KSr2Ta3O10 (P4/mmm) | r²SCAN | electric field gradient V_zz at K: 0.95 ×10²¹ V/m² | K quadrupolar asymmetry parameter η_Q: 0.00 | abs(C_Q) for K: 1.38 MHz | highest NQR transition frequency for K: 0.690 MHz | electric field gradient V_zz at Sr: 2.05 ×10²¹ V/m² | Sr quadrupolar asymmetry parameter η_Q: 0.00